Compound & Symmetry & System & Functional & Remark & Result \\
\hline
tetragonal Al2 Ga1 P2 Sb1 & I-4m2 & at a pressure of 3 GPa & DFT (r2SCAN) & - & unit-cell edge length a 3.975 Å; c lattice constant 16.95 Å; ρ 3.812 g/cm^3; mean nearest-neighbour distance 2.406 Å; d_min(Ga–first shell) 2.378 Å; maximum first-shell bond length around gallium 2.378 Å \\
orthorhombic Pd1 Zn1 Zr4 & Cmmm & - & r2SCAN+SOC & - & formation enthalpy -0.4 eV per atom \\
monoclinic Pb3 Si2 Sn5 & Cm & at the lattice parameters of Sn5Ge3Si2 & optB86b-vdW & - & mean density of states in a window of roughly ±0.2 eV centred on EF 0.085 states/eV per atom \\
ZrV5Ga2N2 & Amm2 & - & DFT (r2SCAN) & - & cell volume per atom 13 Å³ per atom \\
Ti2SiGe & P2/m & - & LDA (VWN) & - & mean density of states in a window of roughly ±0.2 eV centred on EF 0.616 states/eV per atom \\
tetragonal As4 Si1 Sn1 Zn2 & I-42m & ε_biax = +1.6% in the (001) plane & HISS & - & calculated smallest direct gap 1.033 eV; total energy per atom referenced to zero strain 4.364 meV per atom; average in-plane stress (tensile positive) 1.864 GPa \\
Sc2HfRh2 & P-3m1 & - & PBEsol+SOC & - & calculated VBM–CBM gap 0.0 eV \\
monoclinic Ca1 Nb2 O6 & C2/m & - & GW (G0W0 from r2SCAN) & - & calculated VBM–CBM gap 5.7 eV \\
orthorhombic O4 Pt1 Ru1 & Cmmm & ε_biax = +1.2% in the (001) plane & DFT (PBEsol) & without LO-TO splitting & highest optical phonon frequency at Γ 696 1/cm \\
orthorhombic Ca4 N1 P1 Te1 & Cmcm & - & DFT (PBEsol) & - & B0 56 GPa \\
Si3GeO8 & P2 & - & LMBJ & - & calculated VBM–CBM gap 6.1 eV \\
CaN2Cl2 & C2/m & - & rVV10 & without LO-TO splitting & highest optical phonon frequency at Γ 2311 1/cm \\
half-Heusler TiIrSb & - & - & DFT-LDA & doubtful: it includes the strain energy of another functional's geometry & formation enthalpy -0.7 eV per atom \\
orthorhombic Nb5 W1 & Cmmm & - & DFT (PBEsol) & - & mean density of states in a window of roughly ±0.2 eV centred on EF 1.224 states/eV per atom \\
tetragonal H6 Mg2 Sr1 & P4/mmm & - & hybrid DFT (HSE06) & - & calculated smallest direct gap 3.774 eV; hole effective mass mh* harmonically averaged over directions 0.597 m_e; G_VRH 25.55 GPa; modulus of elasticity (Hill average) 64.09 GPa; C11 84.63 GPa; C12 8.88 GPa \\
hexagonal Ga1 La1 Pd2 & P63/mmc & - & DFT (r2SCAN) & - & electron-phonon resistivity at 300 K 22 μΩ-cm \\